- amorphous Ge25As10Se65: r2SCAN+rVV10 (remark: a learned potential made the glass) harmonic c_V at 100 K 0.217 kJ/(kg K), harmonic c_V at 150 K 0.262 kJ/(kg K), harmonic c_V at 200 K 0.285 kJ/(kg K), harmonic c_V at 250 K 0.298 kJ/(kg K), harmonic c_V at 300 K 0.305 kJ/(kg K), harmonic c_V at 400 K 0.313 kJ/(kg K)